First-principles data

Formula, Space group, System, Theory, Remark, Ionization energy [eV]
GaS, -, "point defect S_Ga^{0} in a sheet, 36-atom supercell", PBE+D3, doubtful, 5.94
ferroelectric orthorhombic ZrO2, -, "(1 0 0) slab, 10.6-Å-thick slab", DFT-PBEsol, -, 7.13
ordered InSe0.5S0.5, -, sheet, r2SCAN+D4, doubtful, 6.51
SrSnS3, "Pnma, No. 62", "(0 1 0) slab, 5.8-Å-thick slab", DFT-PBEsol, -, 6.13
Ge7C, "P3m1, No. 156", "(11-20) slab, 3.8-Å-thick slab", DFT-r2SCAN, -, 4.92
NaLuS2, "R-3m, No. 166", "(11-20) slab, 3.8-Å-thick slab", DFT-HSE06, -, 6.48
BiSbTe3, P2/m, "sheet, 1 layer", optB88-vdW, -, 5.33
Sr2GaTaO6, I4/m, "(100) surface, 11.1 Å film", DFT-PBE, -, 5.84
1T-SnSe2, "P-3m1, No. 164", "sheet, 2-layer", PBEsol+D3(BJ), -, 5.96
α-cristobalite-like CO2, -, "(1 0 1) slab, 9.9-Å-thick slab", DFT-r2SCAN, -, 9.82
lonsdaleite Ge, -, "(11-20) slab, H-passivated thin film, t = 8.0 Å", HSEsol, -, 5.10
HfZrO4, I41/a, "(110) surface, 5.3 Å film", DFT (LDA), -, 5.40